Computed values

CmIr2 (Fd-3m) by r2SCAN => SOC-corrected formation energy -0.796 eV per atom, Fermi-level DOS including spin-orbit effects 0.65 per eV per atom